First-principles data

Q: What does r²SCAN give for Rh on the Dy site in Dy₂O₃ (space group Ia-3, No. 206) (Wyckoff 8a site, 6-fold coordinated by O, mean neighbour distance 2.28 Å)?
A: The shortest Rh–O bond length, q = +3 is 1.98 angstrom, the rhodium displacement from the lattice site in the +3 charge state is 0.00 angstrom, the shortest Rh–O bond length, q = -3 is 2.04 angstrom, the rhodium displacement from the lattice site in the -3 charge state is 1.26 angstrom, the shortest Rh–O bond length, q = -4 is 2.08 angstrom and the rhodium displacement from the lattice site in the -4 charge state is 1.37 angstrom.

Q: What does r²SCAN give for a rhodium dopant on a cerium site (Rh(Ce)) in ceria (CeO₂)?
A: The shortest Rh–O bond length, q = +5 is 1.93 angstrom, the rhodium displacement from the lattice site in the +5 charge state is 0.50 angstrom, the shortest Rh–O bond length, q = +4 is 1.92 angstrom, the rhodium displacement from the lattice site in the +4 charge state is 0.47 angstrom, the shortest Rh–O bond length, q = -1 is 2.13 angstrom and the rhodium displacement from the lattice site in the -1 charge state is 0.00 angstrom.